{"compound": "β-carborundum", "system": "Mo atom occupying a Si lattice site, charge +2, no free-carrier scattering, 1e20 defects/cm³", "method": "PBEsol (partly with r2SCAN force constants) + T-matrix and Boltzmann transport", "remark": "the same calculation in r2SCAN missed its lab check on dopants that give free carriers; the defect's scattering is probably a little low; may not be converged in the phonon mesh; from a small supercell, whose images affect the defect strongly", "κ_lat at 300 K with the defect modeled as a pure force-constant perturbation [W/(m·K)]": 297}
{"compound": "wurtzite AlN", "space_group": "P63mc", "system": "La on Al's site, neutral, averaged over directions", "method": "r2SCAN + T-matrix and Boltzmann transport", "remark": "this method missed its lab check", "lattice thermal conductivity at 300 K for a defect concentration of 1 × 10¹⁷ cm⁻³ [W/(m·K)]": 340, "lattice thermal conductivity (LTC) with 1 × 10^18 defects/cm^3 at T = 300 K [W/(m·K)]": 318, "κL at 300 K with 1 × 10¹⁹ defects/cm³ [W/(m·K)]": 243, "κL at 300 K with 1 × 10²⁰ defects/cm³ [W/(m·K)]": 107, "lattice thermal conductivity κL (300 K, 1e21 defects/cm³) [W/(m·K)]": 27.6}